GLLB-SC predicts that BaSrNI in R3m, rhombohedral (remark: doubtful) has a m$_{h}$* (harmonic average over directions) of 8.823 m_0.